With r²SCAN, we obtain for titanium disilicide (TiSi$_2$) (space group Fddd, orthorhombic) (C54 structure, axes b < a < c, in biaxial tension in (010), equal strains in the plane, free along its normal) (remark: past the first instability in r2SCAN) a separation of the titanium–silicon neighbours most extended by the load when biaxially strained by 10% of 3.212 Å, a separation of the titanium–silicon neighbours most extended by the load when biaxially strained by 12% of 3.318 Å, a separation of the titanium–silicon neighbours most extended by the load when biaxially strained by 14% of 3.420 Å, a separation of the titanium–silicon neighbours most extended by the load when biaxially strained by 16% of 3.516 Å, a separation of the titanium–silicon neighbours most extended by the load when biaxially strained by 18% of 3.606 Å and a separation of the titanium–silicon neighbours most extended by the load when biaxially strained by 20% of 3.691 Å.